O at an interstitial site in a-InGaZnO$_{4}$, at a site where it rests at charge 0 as a peroxide ion, with O bonded to Ga at 1.98 Å, Zn at 2.23 Å, In at 2.25 Å, and O bonded to Ga at 1.97 Å, Zn at 2.43 Å / r2SCAN meta-GGA (remark: a learned potential made the glass; not checked against measurements, and a related check on crystals missed; a single hole may be bound too weakly; one site in one model) / effective correlation energy U_eff: 0.33 eV
B-doped wurtzite Ga$_{0.75}$Sc$_{0.25}$N with B on 8.33% of cation sites, stress-free, Ga$_{32}$Sc$_{12}$B$_{4}$N$_{48}$ SQS supercell, one configuration / r2SCAN+rVV10 (remark: not checked against measurements) / clamped static relative permittivity perpendicular to the c axis: 11.09 / ε$_{33}$^S (static): 12.68